Simulation summary

- pristine amorphous HfO₂ surface, ligand transfer O* + COF2 → O-COF* + F*, which hands F to a top Hf atom (originally bonded to 5 O), A = 1.19 nm² per surface cell: transition-state theory on rev-vdW-DF2//r²SCAN+rVV10 (remark: not checked against measurements; one patch of a glass that a learned potential made) log10 of the rate coefficient in s⁻¹ for crossing the activation barrier from the adsorbed state, 150 °C 11.7, log10 of the rate coefficient in s⁻¹ for crossing the activation barrier from the adsorbed state, 250 °C 11.8, log10 of the rate coefficient in s⁻¹ for crossing the activation barrier from the adsorbed state, 350 °C 11.8
- Cl migration toward the interior of θ-CuAl₂ at its Al-terminated (001) surface, 1.4 Cl nm⁻², initial state: lowest-energy site ≤ 2.15 Å deep, final state: lowest-energy site 2.15–4.3 Å deep: r²SCAN+rVV10 + harmonic transition-state theory on rescaled rev-vdW-DF2 geometries and vibrations (remark: not checked against measurements) decadic logarithm of the 200 °C rate coefficient in s⁻¹ 5.6, decadic logarithm of the 300 °C rate coefficient in s⁻¹ 6.8, decadic logarithm of the 400 °C rate coefficient in s⁻¹ 7.7